First-principles data

crystal  symmetry  functional  result
Mn2Ge  I4/mmm  DFT-PBEsol  computed band gap 0.0 eV
MnSb$_2$  #140  MACE-MPA-0 (machine-learned potential)  elastic stiffness c44 16.54 GPa; ν$_H$ 0.279; polycrystalline P-wave velocity 3.251 km/s; speed of sound (shear waves, polycrystal) 1.800 km/s; Debye characteristic temperature from elastic data 217.6 K
NaInZrF6  P312  DFT-PBEsol  lowest optical-branch frequency at the BZ center (negative for an imaginary mode) 50.94 cm⁻¹; direction-averaged optical dielectric constant 2.439; long-wavelength index of refraction (isotropic average) 1.562; birefringence Δn (n$_e$ − n$_o$) 0.017
ScAlN2  P3m1  PBE0  computed band gap 5.1 eV